First-principles data

SevenNet-l3i5+D3(BJ) (machine-learned potential) run on CdGeTeO6 in P312 finished: K0 = 119 GPa
HSE06 run on Ti₂NiAl₈ in No. 123 finished: average DOS within approximately ±0.4 eV of the Fermi level = 0.364 states/eV per atom, arithmetic mean of the Voigt and Reuss shear moduli = 67.78 GPa, VRH-averaged elastic modulus E = 170.5 GPa, stiffness matrix element C11 = 222.0 GPa, stiffness matrix element C12 = 46.16 GPa, stiffness matrix element C13 = 82.94 GPa
rVV10 run on Cd₂Sn₂S₃Te in No. 38 finished: frequency of the lowest Γ-point optical mode (negative values denote imaginary frequencies) = -36.30 cm^-1
HSE06 run on AgCuPS₄ in No. 82 finished: K0 = 41 GPa
PBEsol run on HfCo2In in Fm-3m finished: E_form = -0.31 eV per atom
vdW-DF2 run on MoAs₂ in No. 12 finished: calculated band gap Eg = 0.00 eV; vs measured: band gap = 0 eV (a metal, no gap)
PBEsol run on Mg₂Au₄SeS₇ in No. 1 finished: K0 = 69 GPa
r2SCAN run on Na₂SrGeBr₆ in No. 146 finished: E_form = -1.69 eV per atom
revTPSS run on ScTaO₄ in No. 65 finished: E_form = -3.11 eV per atom
r2SCAN run on NbAl₅ in No. 8 finished: average Nb-site bond length (12 nearest neighbors) = 2.836 Å
r2SCAN0 run on In₅GaAs₃P₃ in No. 156 finished: calculated minimum vertical band gap = 1.579 eV
PBEsol run on CdPb₃Sn₂S₆ in No. 6, under 3 GPa finished: calculated band gap Eg = 0.00 eV
PET-OMAD-S (machine-learned potential) run on InGa₄N₃As₂ in No. 160 finished: arithmetic mean of the Voigt and Reuss shear moduli = 36.82 GPa, VRH-averaged elastic modulus E = 98.44 GPa, stiffness matrix element C11 = 143.7 GPa, stiffness matrix element C12 = 82.04 GPa, stiffness matrix element C13 = 62.27 GPa, stiffness matrix element C33 = 210.1 GPa
PBEsol run on IrPdO₄ in No. 65, +2.25% biaxial strain parallel to (001) finished: net spin moment = 0.11 μB per atom
r2SCAN run on BaSbAs in No. 65, under 4.5 GPa (remark: doubtful) finished: average DOS within approximately ±0.2 eV of the Fermi level = 0.274 states/eV per atom
r2SCAN run on AgCu2Br4 in I-4 finished: frequency of the lowest Γ-point optical mode (negative values denote imaginary frequencies) = 37.37 cm^-1